MACE-MPA-0 (machine-learned potential) predicts that BaSrZr2As4O16 in C2/m (remark: doubtful: the cell and its end members may not have kept one structure) has an energy of mixing ΔE$_{mix}$ (reference states: BaZrAs$_2$O$_8$ and SrZrAs$_2$O$_8$, both in space group C2/m) of 4.146 meV atom⁻¹.